Computed values

Within WC, ordered Ga₁.₅Al₀.₅O₃ in Cm is found to have an electron band mass of 0.26 m_e.
Within r²SCAN, TiWO5 in I4mm (on the lattice of SnWO5) (remark: doubtful) is found to have an electron band mass of 0.44 m_e.
Within GGA-PBE, manganese chromite in I4₁md is found to have an electron band mass of 1.21 m_e.
ordered CuAl₀.₅Ga₀.₅O₂ in Imm2 (biaxial ε_∥ = -1%, (001) plane) was studied in r2SCAN+D4, where its electron band mass equals 0.59 m_e.